Computed values

compound; space group; system; functional; remark; result
α-alumina; R3̄c; Ca_Al–Cuᵢ pair, charge -1, spin 1/2, about C3 symmetry, nucleus: O with 3 Al at 1.78 to 1.85 Å and 1 Ca at 2.47 Å, 1.78 Å from the atom with the most spin, mean of 3 alike; DD-PBE0 on HSE06 geometries; this charge is never the stable one; "isotropic ¹⁷O hyperfine coupling a -37.1 MHz; axial ¹⁷O hyperfine coupling b (A∥ = a + 2b) -3.54 MHz; quadrupole coupling eQVzz/h of ¹⁷O 2.99 MHz; net spin on the atom (in its Voronoi cell) 0.023 electrons"
monoclinic zirconia; P2₁/c; Cr_Zr, charge -1, spin 3/2, about C1 symmetry, nucleus: O with 1 Cr at 1.94 Å and 2 Zr at 2.05 to 2.07 Å, 1.94 Å from the atom with the most spin; DD-PBE0 on HSE06 geometries; -; "isotropic ¹⁷O hyperfine coupling a 2.28 MHz; axial ¹⁷O hyperfine coupling b (A∥ = a + 2b) 2.04 MHz; quadrupole coupling eQVzz/h of ¹⁷O -1.96 MHz; net spin on the atom (in its Voronoi cell) 0.008 electrons"
β-Ga2O3; C2/m; C on O's site next to Ti on Ga's site, charge 0, spin 1/2, on the Ga site with 6 O at a mean 2.00 Å and the O site with 3 Ga at a mean 1.87 Å, about Cs symmetry, nucleus: O with 2 Ga at 1.85 to 2.00 Å and 1 Ti at 1.92 Å, 2.89 Å from the atom with the most spin, mean of 2 alike; r2SCAN on HSE06 geometries; "this charge is never the stable one; in a test radical the isotropic part was over 25% off the all-electron value"; "isotropic ¹⁷O hyperfine coupling a -2.51 MHz; axial ¹⁷O hyperfine coupling b (A∥ = a + 2b) -3.70 MHz"
hafnium oxide (HfO₂); Pca2₁; Y_Hf–Hᵢ pair, charge -1, spin 1/2, about C1 symmetry, nucleus: O with 2 Hf at 2.01 to 2.04 Å and 1 Y at 2.29 Å, 2.37 Å from the atom with the most spin; HSE06; "this charge is never the stable one; the electron may be partly the host's own"; "isotropic ¹⁷O hyperfine coupling a -14.3 MHz; axial ¹⁷O hyperfine coupling b (A∥ = a + 2b) -6.54 MHz; quadrupole coupling eQVzz/h of ¹⁷O 1.06 MHz; field-gradient asymmetry η 0.74; net spin on the atom (in its Voronoi cell) 0.040 electrons; net s spin on the atom (in its PAW sphere) 0.002 electrons"
HZO (HfZrO₄); Pc; F_O–F_O pair, polar orthorhombic phase, Hf and Zr in alternate (001) planes, charge +1, spin 1/2, on the O site with 1 Hf and 2 Zr at a mean 2.11 Å and the O site with 2 Hf and 1 Zr at a mean 2.11 Å, about C1 symmetry, nucleus: O with 2 Hf at 2.02 to 2.15 Å and 1 Zr at 2.14 Å, 3.52 Å from the atom with the most spin; PBEsol on HSE06 geometries; this charge is never the stable one; "isotropic ¹⁷O hyperfine coupling a -14.2 MHz; axial ¹⁷O hyperfine coupling b (A∥ = a + 2b) -1.85 MHz; quadrupole coupling eQVzz/h of ¹⁷O 1.47 MHz; net spin on the atom (in its Voronoi cell) 0.038 electrons"